Simulation summary

When *CH<sub>3</sub>C(CH<sub>3</sub>)OH → *CH<sub>3</sub>C(CH<sub>3</sub>)O + *H over Mo(110) is calculated with harmonic transition-state theory on rev-vdW-DF2 (remark: this method missed its lab check on barriers), the log10(k<sub>f</sub>/s⁻¹) at 200 °C is 9.0, the log10(k<sub>f</sub>/s⁻¹) at 300 °C is 9.7, the log10(k<sub>f</sub>/s⁻¹) at 400 °C is 10.2 and the 300 °C reverse rate constant per site at unit coverages, log10(k/s⁻¹) is -3.3.
When Sb on Ga's site at the antiphase boundary on (110) in GaSb (F-43m) (charge 0) is calculated with r²SCAN (VASP) (remark: not checked against measurements; the reference site may not be converged), the segregation energy at the site closest to the fault plane (negative = bound) is -0.132 eV.